First-principles data

Crystal & Case & Method & Smallest-magnitude principal value of the ¹⁴N hyperfine tensor [MHz] & Intermediate-magnitude principal value of the ¹⁴N hyperfine tensor [MHz] & Largest-magnitude principal value of the ¹⁴N hyperfine tensor [MHz] & Core contribution to A$_{iso}$(¹⁴N) [MHz] \\
\hline
AlN & Pd-for-Al substitution, charge -1, spin 1, about Cs symmetry, nucleus: N with 3 Al at 1.81 to 1.85 Å and 1 Pd at 2.14 Å, 2.14 Å from the atom with the most spin, mean of 2 alike & HSE06 & 0.68 & 2.34 & 8.37 & -2.83 \\